First-principles data

Ti2N (P42/mnm), Ar trapped at a vacancy of N / r2SCAN meta-GGA (remark: not checked against measurements) / log10 of the vacancy concentration per host atom required to trap 50% of the Ar at 100 °C -14.6 / log10 of the vacancy concentration per host atom required to trap 50% of the Ar at 400 °C -8.0 / log10 of the vacancy concentration per host atom required to trap 50% of the Ar at 800 °C -4.8
ScAl (Pm-3m), Ar trapped at a vacancy of Sc / RPBE on rescaled r²SCAN geometries (remark: not checked against measurements) / log10 of the vacancy concentration per host atom required to trap 50% of the Ar at 100 °C -50.0 / log10 of the vacancy concentration per host atom required to trap 50% of the Ar at 400 °C -27.9 / log10 of the vacancy concentration per host atom required to trap 50% of the Ar at 800 °C -17.7
HfN (Fm-3m), Ar trapped at a vacancy of Hf / RPBE on rescaled r²SCAN geometries (remark: not checked against measurements; the small cell strains the interstitial, raising its energy) / log10 of the vacancy concentration per host atom required to trap 50% of the Ar at 100 °C -101.7 / log10 of the vacancy concentration per host atom required to trap 50% of the Ar at 400 °C -56.2 / log10 of the vacancy concentration per host atom required to trap 50% of the Ar at 800 °C -35.1
RuSi (Pm$\bar{3}$m), bound Ar–vacancy pair, with the vacancy on the Si site, / PBEsol on rescaled r²SCAN geometries (remark: not checked against measurements; the small cell strains the interstitial, raising its energy) / log10 of the vacancy concentration per host atom required to trap 50% of the Ar at 100 °C -90.3 / log10 of the vacancy concentration per host atom required to trap 50% of the Ar at 400 °C -49.6 / log10 of the vacancy concentration per host atom required to trap 50% of the Ar at 800 °C -30.7